DFT results

ScLa2FeO6 in R-3 was studied in DFT (PBEsol) (remark: not the ground state), where its average bond length from La to its 6 closest atoms equals 2.565 Å.